Calculated properties

Compound & Space group & System & Functional & Remark & Result \\
\hline
C8H12P4 & P-1 & - & HSE06+D3 & - & calculated band gap 3.25 eV \\
tetragonal KGaSiS4 & #82 & - & DD-r2SCANH & - & calculated band gap 5.04 eV \\
SrPbMo2O8 & I-4 & - & revTPSS & - & calculated smallest direct gap 3.614 eV \\
monoclinic V2OF5 & #5 & under biaxial strain of -1.2% in the (001) plane & PBEsol & - & volume 12.6 Å³/atom \\
hexagonal SnC & #186 & +0.8% uniaxial strain parallel to [11-20] & r²SCAN & - & lattice constant a 3.570 Å; lattice constant c 11.66 Å; density 6.715 g/cm³; mean distance to the nearest neighbour 2.186 Å; shortest distance from Sn to its first shell of neighbours 2.185 Å; longest distance from Sn to its first shell of neighbours 2.193 Å \\
As2S2Se & R-3m & -0.75% biaxial strain in the (0001) plane & HSE06+D3 & - & lattice constant a 3.608 Å; lattice constant c 27.90 Å; density 4.639 g/cm³; mean distance to the nearest neighbour 2.526 Å; shortest distance from As to its first shell of neighbours 2.470 Å; longest distance from As to its first shell of neighbours 2.750 Å \\
tetragonal BaPtZnGa2 & #119 & - & vdW-DF2 & - & density of states within about 0.2 eV of the Fermi level 0.470 states/eV per atom \\
Cd3Mg5Se4Te4 & R3m & - & HSE06 & - & calculated band gap 1.58 eV \\
GeH2F2 & C2/m & - & HSE06 & doubtful & hole mass (harmonic mean over directions) 2.162 m_e \\
monoclinic ordered Si1.5Ge0.5C3 & #8 & -1.2% uniaxial strain parallel to [100] & PBEsol & - & volume 9.7 Å³/atom \\
tetragonal WZnAl2 & #119 & - & optB88-vdW & - & formation energy -0.11 eV/atom \\
MgCdZn2O4 & Pmm2 & - & HSE06 & - & volume 12.9 Å³/atom \\
WOBr4 & I4 & - & B3PW91 & - & calculated band gap 2.14 eV \\
tetragonal YCr2Si2 & #139 & under biaxial strain of -1% in the (001) plane & PBEsol & - & lattice constant a 3.821 Å; lattice constant c 10.62 Å; density 5.334 g/cm³; mean distance to the nearest neighbour 2.507 Å; shortest distance from Cr to its first shell of neighbours 2.393 Å; longest distance from Cr to its first shell of neighbours 2.393 Å \\
Mn3Fe7Ni2Pd2 & P4mm & - & SevenNet-l3i5 (machine-learned potential) & - & bulk modulus 180 GPa \\
orthorhombic K2CuAgHf2Se6 & #38 & - & rev-vdW-DF2 & - & volume 24.2 Å³/atom \\
SrAg2AuGa4 & I4/mmm & +1.2% uniaxial strain along [001] & r²SCAN & - & lattice constant a 6.205 Å; lattice constant c 17.35 Å; density 7.747 g/cm³; mean distance to the nearest neighbour 2.735 Å; shortest distance from Sr to its first shell of neighbours 3.396 Å; longest distance from Sr to its first shell of neighbours 3.608 Å \\
tetragonal CaPbSn2O6 & #123 & - & PBEsol & - & mean electron effective mass 0.24 m_e \\
hexagonal ZrN & #194 & - & r2SCAN-L & - & density of states within about 0.2 eV of the Fermi level 0.227 states/eV per atom \\
orthorhombic Mg2Zn2S3Te & #47 & - & PBEsol & - & volume 18.5 Å³/atom \\
tetragonal FeRhPd2 & #123 & ↑↑↓ & SCAN+rVV10 & doubtful & energy relative to the parallel start 153.1 meV per Fe atom \\
orthorhombic FeCuNi5 & #44 & - & EAM (force field) & - & bulk modulus 157 GPa \\
K2SI3Br3 & Fmm2 & +0.8% biaxial strain in the (001) plane & r2SCAN+D3(BJ) & doubtful & hole mass (harmonic mean over directions) 0.832 m_e \\
tetragonal TiVSi & #129 & - & HISS & - & density of states within about 0.2 eV of the Fermi level 0.412 states/eV per atom \\
IrNiSi4 & R-3m & - & r²SCAN & - & lattice constant a 3.917 Å; lattice constant c 19.22 Å; density 7.087 g/cm³; mean distance to the nearest neighbour 2.362 Å; shortest distance from Si to its first shell of neighbours 2.328 Å; longest distance from Si to its first shell of neighbours 2.758 Å \\
tetragonal Ni4PtAl5 & #123 & - & r²SCAN & - & density 7.650 g/cm³; mean distance to the nearest neighbour 2.499 Å; lattice constant a 2.900 Å; lattice constant c 14.58 Å; mean distance from the Pt site to its 12 nearest neighbours 2.729 Å \\
AgCd2AlSe4 & P1 & P1 order with 54% unlike pairs & PET-OMat-S (machine-learned potential) & - & energy relative to the Cm order 9.588 meV/atom \\
trigonal HgMg2S2Te & #156 & +0.5% uniaxial strain parallel to [0001] & PBEsol & - & volume 26.6 Å³/atom \\
monoclinic Ag2HgSiS3Te & #8 & - & rMS-RPBEl & doubtful: it includes the strain energy of another functional's geometry & formation energy -0.19 eV/atom \\
Ru3NiAl4 & Cmmm & +1.6% uniaxial strain along [001] & r²SCAN & - & volume 13.0 Å³/atom \\
TiCr5Ga2 & P-4m2 & - & OFR2 & - & volume 12.2 Å³/atom \\
monoclinic Sr2AuAsO6 & #12 & under biaxial strain of -1.5% in the (010) plane & PBEsol & doubtful & mean electron effective mass 3.35 m_e \\